Computed values

According to hybrid DFT (HSE06), C₁₂H₁₀O₄PbS₂ in #15 has a computed band gap of 2.50 eV.